{"compound": "Sc2NiRhIn4", "space_group": "Amm2, #38", "method": "r2SCAN", "average volume of scandium atoms by Bader partitioning [Å3]": 12.8, "average volume of nickel atoms by Bader partitioning [Å3]": 18.0, "average volume of rhodium atoms by Bader partitioning [Å3]": 23.2, "average volume of indium atoms by Bader partitioning [Å3]": 22.5}